[r2SCAN+rVV10] threefold As with two Ga and one As neighbour, carrying a dangling bond, near the interface of Al2O3 on As-terminated GaAs(001), 1.6 Å into the GaAs from interface 2, the lower As-terminated (001) face of GaAs against Al2O3, total charge 0, reaction: As-H + H2O → As-OH + H2 (remark: one path at one site in one model; a route with other bond changes is lower; an end point may not be fully relaxed; more than one step, with one saddle converged; a lower spin state wasn't relaxed; not checked against measurements): ETS − [E(neutral passivated site) + E(H2O, gas)] = 1.63 eV
[HISS] structural model 3 of the Si(001)/SiO2 interface, Si dangling bond (backed by three Si, a centre of the Pb family) near the interface, 0.9 Å into the Si from interface 1, total charge 0, reaction: Si-H + H2O → Si-OH + H2 (remark: one path at one site in one model; not checked against measurements): ETS − [E(neutral passivated site) + E(H2O, gas)] = 1.68 eV, final-state energy EFS measured from the neutral passivated site and gas-phase H2O at infinite separation = -0.26 eV